First-principles data

We ran HSE06 hybrid DFT on the (100) surface of SrGaN (P4/nmm) (3.8 Å film) and found that its theoretical energy gap is 1.32 eV.
We ran r2SCAN meta-GGA on HfZrCSi (P4/mmm) and found that its theoretical energy gap is 0.00 eV.